Simulation summary

* CaCu3Ni4V16O48 (space group C2): HSE06 density 3.51 g/cm³, energy above competing phases 7 meV/atom
* Sc4Ge2C (space group #139): PBEsol density 4.32 g/cm³, energy above competing phases 23 meV/atom, states at Fermi level 0.11 per eV per atom
* Y5In2O (space group #62): r2SCAN+rVV10 density 5.70 g/cm³, energy above competing phases 88 meV/atom, cohesive energy 4.84 eV/atom, states at Fermi level 0.52 per eV per atom
* Zr4Rh7Ge6 (space group #229): r2SCAN density 9.31 g/cm³, energy above competing phases -31 meV/atom, cohesive energy 5.85 eV/atom, states at Fermi level 0.31 per eV per atom
* YNi3Sn2 (space group P-62m): r2SCAN density 8.06 g/cm³, energy above competing phases 7 meV/atom, cohesive energy 4.54 eV/atom, states at Fermi level 0.61 per eV per atom
* o-MoRuP: r2SCAN density 9.36 g/cm³, energy above competing phases -41 meV/atom, cohesive energy 5.66 eV/atom, states at Fermi level 0.41 per eV per atom
* tetragonal TlInTe2: r2SCAN+rVV10 density 7.27 g/cm³, energy above competing phases -78 meV/atom, cohesive energy 2.98 eV/atom
* ordered Sr0.5Ca0.5N (space group #12): r2SCAN density 3.25 g/cm³, energy above competing phases 5 meV/atom, cohesive energy 4.15 eV/atom
* PdBr (space group #166): r2SCAN+rVV10 density 7.06 g/cm³, energy above competing phases 33 meV/atom, cohesive energy 3.23 eV/atom, states at Fermi level 0.43 per eV per atom
* TaFeSi (space group #62): r2SCAN density 10.75 g/cm³, energy above competing phases -63 meV/atom, cohesive energy 6.29 eV/atom, states at Fermi level 0.57 per eV per atom
* PdSnS (space group #198): r2SCAN+rVV10 density 7.36 g/cm³, energy above competing phases -27 meV/atom, cohesive energy 4.23 eV/atom
* Ra3Sn2O7 (space group #139): r2SCAN density 8.74 g/cm³, energy above competing phases -1 meV/atom, cohesive energy 5.01 eV/atom